formula  space group  case  functional  result
tetragonal RuNiAl2  P4/mmm, No. 123  +0.8% [001] uniaxial strain  RPBE  lowest Γ-point phonon frequency excluding acoustic modes (imaginary reported as negative) 154.0 1/cm
cubic SnOS  P2_13, No. 198  -  PBEsol  lowest Γ-point phonon frequency excluding acoustic modes (imaginary reported as negative) 104.0 1/cm
NbSi4C5  P3m1  -  PET-MAD-S 1.6 (machine-learned potential)  lowest Γ-point phonon frequency excluding acoustic modes (imaginary reported as negative) 100.1 1/cm
2H-Si0.5Ge0.5  -  -  PBEsol  lowest Γ-point phonon frequency excluding acoustic modes (imaginary reported as negative) 66.97 1/cm
wurtzite indium antimonide  -  +3.6% [11-20] uniaxial strain  PET-OMat-S (machine-learned potential)  lowest Γ-point phonon frequency excluding acoustic modes (imaginary reported as negative) 32.28 1/cm
tetragonal Mg5ZnSe6  P4/mmm, No. 123  -  r2SCAN  lowest Γ-point phonon frequency excluding acoustic modes (imaginary reported as negative) -53.00 1/cm
cubic perovskite sodium antimonate  -  -  MACE-MPA-0 (machine-learned potential)  lowest Γ-point phonon frequency excluding acoustic modes (imaginary reported as negative) 68.01 1/cm
rock-salt hafnium carbide  Fm-3m, No. 225  +2% uniaxial deformation along [001], cell otherwise fixed  PBEsol  lowest Γ-point phonon frequency excluding acoustic modes (imaginary reported as negative) 401.5 1/cm
Ga4Te2SeS  P3m1  +2.4% biaxial strain in the (0001) plane, other dimensions held  PBE+D3(BJ)  lowest Γ-point phonon frequency excluding acoustic modes (imaginary reported as negative) 18.35 1/cm
CoSbS  P213  -2.4% biaxial strain in the (001) plane  PW91  lowest Γ-point phonon frequency excluding acoustic modes (imaginary reported as negative) 116.4 1/cm
wurtzite copper(I) chloride  -  +0.5% equibiaxial strain in (0001)  PW91  lowest Γ-point phonon frequency excluding acoustic modes (imaginary reported as negative) 43.40 1/cm
trigonal Hg2Zn4Se3Te3  P3m1, No. 156  shear strain of +2.25% between the [11-20] and [0001] directions  Stillinger-Weber (force field)  lowest Γ-point phonon frequency excluding acoustic modes (imaginary reported as negative) 25.10 1/cm
hexagonal ordered Ge0.75Sn0.25  P6_3mc, No. 186  -  GFN1-xTB (tight binding)  lowest Γ-point phonon frequency excluding acoustic modes (imaginary reported as negative) 29.59 1/cm
arsenic triselenide  -  freestanding sheet, under an in-plane biaxial strain of +0.8%  PBEsol  lowest Γ-point phonon frequency excluding acoustic modes (imaginary reported as negative) 24.43 1/cm
C  -  sheet, +3.2% biaxial strain in its plane  PBE  lowest Γ-point phonon frequency excluding acoustic modes (imaginary reported as negative) 866.8 1/cm
Ni3PdIn2  I4mm  -  SevenNet-0 (machine-learned potential)  lowest Γ-point phonon frequency excluding acoustic modes (imaginary reported as negative) 58.40 1/cm
MgCdZnO3  P3m1  +0.5% biaxial strain in the (0001) plane  r2SCAN  lowest Γ-point phonon frequency excluding acoustic modes (imaginary reported as negative) 30.85 1/cm
orthorhombic NbTi3Si4  Pmmm, No. 47  -  PET-MAD-S 1.6 (machine-learned potential)  lowest Γ-point phonon frequency excluding acoustic modes (imaginary reported as negative) -55.44 1/cm
rhombohedral gallium(II) sulfide  R-3m, No. 166  -2% [1-100] uniaxial strain  LDA  lowest Γ-point phonon frequency excluding acoustic modes (imaginary reported as negative) 72.37 1/cm
BaSrHf2O6  Fm-3m  -  PBEsol  lowest Γ-point phonon frequency excluding acoustic modes (imaginary reported as negative) 58.24 1/cm
trigonal ordered HfS0.5Se1.5  P3m1, No. 156  under biaxial strain of +2% in the (0001) plane, other dimensions fixed  r2SCAN+rVV10  lowest Γ-point phonon frequency excluding acoustic modes (imaginary reported as negative) 19.58 1/cm
wurtzite magnesium oxide  P6_3mc, No. 186  +1.6% [0001] uniaxial strain  r2SCAN  lowest Γ-point phonon frequency excluding acoustic modes (imaginary reported as negative) 189.3 1/cm
trigonal ordered MoSSe0.5Te0.5  P3m1, No. 156  -0.5% equibiaxial strain in (0001)  LDA  lowest Γ-point phonon frequency excluding acoustic modes (imaginary reported as negative) 29.43 1/cm
hexagonal-diamond Ge  P63/mmc  +2.4% biaxial strain in the (0001) plane  GFN1-xTB (tight binding)  lowest Γ-point phonon frequency excluding acoustic modes (imaginary reported as negative) 49.90 1/cm
clinocervantite (antimony tetroxide)  -  -  PBEsol  lowest Γ-point phonon frequency excluding acoustic modes (imaginary reported as negative) 82.49 1/cm
tetragonal hafnium diselenide  I-42d, No. 122  -  PBE  lowest Γ-point phonon frequency excluding acoustic modes (imaginary reported as negative) 43.12 1/cm
tetragonal lanthanum dicarbide  I4/mmm, No. 139  +1.6% [001] uniaxial strain  WC  lowest Γ-point phonon frequency excluding acoustic modes (imaginary reported as negative) 301.3 1/cm
ScAsSe2Te  R3m  -  PET-OMat-S+D3(BJ) (machine-learned potential)  lowest Γ-point phonon frequency excluding acoustic modes (imaginary reported as negative) 53.87 1/cm
HfZrGe2Si2  C2  -  MACE-MPA-0 (machine-learned potential)  lowest Γ-point phonon frequency excluding acoustic modes (imaginary reported as negative) 101.8 1/cm
TiCoCu2Al2  Amm2  -  PET-OMat-S (machine-learned potential)  lowest Γ-point phonon frequency excluding acoustic modes (imaginary reported as negative) 86.49 1/cm
trigonal SnSi5C6  P31m, No. 157  -  PBEsol  lowest Γ-point phonon frequency excluding acoustic modes (imaginary reported as negative) 186.3 1/cm; relative permittivity ε_r (electronic contribution, averaged over directions) 7.679; n_∞ (orientational average) 2.771; Δn (n_e − n_o) 0.063
WMoS4  -  sheet, +4% biaxial strain in its plane  PET-OMat-S (machine-learned potential)  lowest Γ-point phonon frequency excluding acoustic modes (imaginary reported as negative) 133.6 1/cm